First-principles data

| Formula | Symmetry | Theory | Mean atomic volume [A^3/atom] |
|---|---|---|---|
| Ta6WPd | I4/mmm | PBEsol | 17.0 |
| Li$_{2}$MgSiS$_{2}$Se$_{2}$ | Fmm2 | PBEsol | 21.5 |